compound; space group; system; theory; remark; result
AgAuS2; C2/m, No. 12; +1.5% (010) biaxial strain; HSE06+D3(BJ); doubtful; theoretical band gap Eg 0.5 eV
CO2 (carbon dioxide); P4_2/mnm, No. 136; -; TPSS; -; theoretical Eg^dir 7.585 eV
Sn2ZnO2Cl2; C2/m, No. 12; -; DFT-r2SCAN; -; mean atomic volume 20 Å3/atom
Mn2SeTe; Pmmn; +3% biaxial strain in the (001) plane; DFT-r2SCAN; not the ground state; "longest Mn bond length in the first coordination shell 2.970 angstrom; strain perpendicular to the (001) plane -1.982 %"
MnO4; P2/m; spins alternating (100) planes; r2SCAN+D3(BJ); -; "density of states within about 0.4 eV of the Fermi energy 0.311 states/eV per atom; highest spin magnetic moment among all atomic sites 2.413 μ_B"
C16H24Cl2N2O4; P-1, No. 2; +1% (001) biaxial strain; HISS; -; theoretical band gap Eg 3.0 eV
Au3Sn; I4/mmm; -; mTASK; -; theoretical band gap Eg 0.0 eV
RePd5; Cmmm, No. 65; -1.2% (001) biaxial strain; optPBE-vdW; -; mean atomic volume 15 Å3/atom